First-principles data

We ran r2SCAN+D4 on monoclinic SeOBr2 (selenium oxybromide) (Cm) and found that its average volume per atom is 32.8 Å^3/atom.